Task: estimate the r²SCAN+D3(BJ)-ATM result for hexagonal aluminium diboride (space group P6/mmm) (-1% axial strain in the [1-100] direction).
Answer: DOS near EF (about ±0.2 eV) 0.115 states/eV per atom, energy relative to the unstrained structure 1.658 meV/atom and uniaxial stress σ (positive in tension) -6.306 GPa